Simulation summary

We ran r2SCAN+rVV10 on an isolated Al adatom on Cu(110) under 1.5% biaxial tensile strain (remark: this method missed its lab check on metal adatoms) and found that its Ead, free-atom reference (negative for exothermic adsorption) is -4.088 eV.
When the reaction GaCl3(g) → GaCl2* + Cl* (dissociative adsorption) at the two atoms of one dimer (bare As and bare As) on β phase of the c(4×4) reconstruction of clean AlAs(001) (site on the central dimer of its block, 1.28 nm² cell) is calculated with HSE06-D3(BJ)//r2SCAN+rVV10 (remark: r2SCAN+rVV10 missed its lab check on barriers), the E(TS) − E(adsorbed reactants) is 1.61 eV, the ETS relative to the separated reactants is 0.47 eV and the activation barrier for the reverse reaction is 1.42 eV.
When the abstraction reaction IrH(PF3)4 + NH2 → Ir(PF3)4 + NH3 in the gas phase is calculated with ωB97M-V//ωB97X-D3(BJ) (remark: this method missed its lab check on activation energies; strong spin-orbit coupling is left out), the enthalpy barrier at 298 K with respect to the free reactants on the doublet potential energy surface is -4.1 kJ mol⁻¹.
When intragranular diffusion of N in bulk Ir is calculated with RPBE (remark: the same calculation in r2SCAN missed its lab check), the energy of substitutional N relative to the lowest-energy N configuration there is 0.81 eV and the energy of interstitial N above the most favourable N configuration there is 0.00 eV.